{"compound": "rubidium potassium copper selenide RbK3Cu12Se8", "space_group": "#6", "method": "r²SCAN", "magnetic moment [Bohr magnetons per atom]": 0.00}
{"compound": "Sc4Te3Se", "space_group": "#65", "method": "r²SCAN", "magnetic moment [Bohr magnetons per atom]": 0.00}
{"compound": "BaZr2RuGe", "space_group": "P4/nmm", "method": "PBEsol", "magnetic moment [Bohr magnetons per atom]": 0.00}
{"compound": "silver aluminum oxide Ag2AlO2", "space_group": "#166", "method": "r²SCAN", "magnetic moment [Bohr magnetons per atom]": 0.00}
{"compound": "TaPd intermetallic", "space_group": "#129", "method": "r²SCAN", "magnetic moment [Bohr magnetons per atom]": 0.00}
{"compound": "CuIn15Si7O36(SO4)", "space_group": "#6", "method": "r²SCANh", "remark": "the magnetic order is undecided", "magnetic moment [Bohr magnetons per atom]": 0.01}
{"compound": "Fe10Si6B", "space_group": "#162", "method": "r²SCAN", "magnetic moment [Bohr magnetons per atom]": 1.01}
{"compound": "Mn2GeS4", "space_group": "I-4", "method": "r²SCAN", "magnetic moment [Bohr magnetons per atom]": 0.00}
{"compound": "sodium lithium bismuth oxide NaLiBi2O6", "space_group": "#2", "method": "r²SCAN+rVV10", "magnetic moment [Bohr magnetons per atom]": 0.00}
{"compound": "Ca9As2Se6", "space_group": "#63", "method": "r²SCAN", "magnetic moment [Bohr magnetons per atom]": 0.00}
{"compound": "Mg2Cd2OF6", "space_group": "Fd-3m", "method": "r²SCAN+rVV10", "magnetic moment [Bohr magnetons per atom]": 0.00}
{"compound": "MnMoO4", "space_group": "Cmcm", "method": "r²SCAN+U", "magnetic moment [Bohr magnetons per atom]": 0.00}